Simulation summary

Calculations on Ca4DyO(BO3)3 (Cm, No. 8) with HSE06 yield a high-frequency dielectric constant ε_∞ of 2.89, a refractive index n of 1.70, a birefringence of 0.037, a R (below E_g) of 0.067 and an electronic contribution to the polarizability of 20.5 Å³ per formula unit.

Calculations on Ni2ZrSnO6 (R3, No. 146) with r²SCAN+U and HSE06 yield a high-frequency dielectric constant ε_∞ of 4.33, an ionic dielectric constant ε_ion of 9.37, a refractive index n of 2.08, a birefringence of 0.027, a R (below E_g) of 0.123 and an electronic contribution to the polarizability of 14.1 Å³ per formula unit.

With r²SCAN, we obtain for BiTeO4 (Cc, No. 9) a high-frequency dielectric constant ε_∞ of 5.27, an ionic dielectric constant ε_ion of 29.0, a refractive index n of 2.30, a birefringence of 0.155, a R (below E_g) of 0.155 and an electronic contribution to the polarizability of 11.8 Å³ per formula unit.

Calculations on Ba4InSbO8 (Cmmm, No. 65) with HSE06 yield a high-frequency dielectric constant ε_∞ of 3.79, a refractive index n of 1.95, a birefringence of 0.033, a R (below E_g) of 0.103 and an electronic contribution to the polarizability of 26.7 Å³ per formula unit.

With HSE06, we obtain for KNaNdTaO5 (P4/nmm, No. 129) a high-frequency dielectric constant ε_∞ of 3.11, a refractive index n of 1.76, a birefringence of 0.044, a R (below E_g) of 0.076 and an electronic contribution to the polarizability of 13.4 Å³ per formula unit.

Calculations on BaBiO(BO3) (Pnma, No. 62) with r²SCAN yield a high-frequency dielectric constant ε_∞ of 3.83, an ionic dielectric constant ε_ion of 11.9, a refractive index n of 1.96, a birefringence of 0.207, a R (below E_g) of 0.105 and an electronic contribution to the polarizability of 12.5 Å³ per formula unit.

With HSE06, we obtain for RbCd(CO3)F (P-6c2) a high-frequency dielectric constant ε_∞ of 2.47, a refractive index n of 1.57, a birefringence of 0.118, a R (below E_g) of 0.049 and an electronic contribution to the polarizability of 8.41 Å³ per formula unit.

With r²SCAN and r²SCAN+rVV10, we obtain for RbLaSe2 (R-3m, No. 166) a high-frequency dielectric constant ε_∞ of 4.77, an ionic dielectric constant ε_ion of 6.54, a refractive index n of 2.18, a birefringence of 0.269, a R (below E_g) of 0.138 and an electronic contribution to the polarizability of 17.9 Å³ per formula unit.

With r²SCAN+rVV10 and HSE06, we obtain for (O2)BiF6 (P-1, No. 2) a high-frequency dielectric constant ε_∞ of 2.72, an ionic dielectric constant ε_ion of 4.80, a refractive index n of 1.65, a birefringence of 0.301, a R (below E_g) of 0.060 and an electronic contribution to the polarizability of 10.5 Å³ per formula unit.

Calculations on Fe2Pd(P2O7)2 (P21/c, No. 14) with r²SCAN+U and HSE06 yield a high-frequency dielectric constant ε_∞ of 3.07, an ionic dielectric constant ε_ion of 4.31, a refractive index n of 1.75, a birefringence of 0.035, a R (below E_g) of 0.075 and an electronic contribution to the polarizability of 26.9 Å³ per formula unit.

Calculations on Cu6TaVTe8 (P-4m2, No. 115) with r²SCAN and r²SCAN+rVV10 yield a high-frequency dielectric constant ε_∞ of 9.77, an ionic dielectric constant ε_ion of 0.52, a refractive index n of 3.13, a birefringence of 0.000, a R (below E_g) of 0.265 and an electronic contribution to the polarizability of 72.0 Å³ per formula unit.

With r²SCAN, we obtain for AgPt2Se3 (P-3m1) a high-frequency dielectric constant ε_∞ of 24.7, an ionic dielectric constant ε_ion of 4.41, a refractive index n of 4.97, a birefringence of 1.654, a R (below E_g) of 0.443 and an electronic contribution to the polarizability of 26.5 Å³ per formula unit.